formula; system; theory; remark; result
aqueous conversion of [RuO2(OH)(H2O)2]⁺ (trigonal bipyramidal, singlet) to [RuO(OH)3(H2O)2]⁺ (octahedral, singlet); H₂O(l) used to balance the equation; ωB97M-V/SMD//B3LYP-D4 with no outer waters; "not checked against measurements; a closed shell was kept, though an open one is lower"; standard Gibbs energy change at 25 °C 19.2 kJ mol⁻¹
Cu interstitial in a-As2Se3; charge state 0, averaged over cells; HSE06 on r2SCAN geometries; "not checked against measurements; a learned potential made the glass; charge or spin leaves the guest in some cells; the guest binds to a flaw of the glass in some cells"; Em (10 Å, from lowest-energy site) 0.73 eV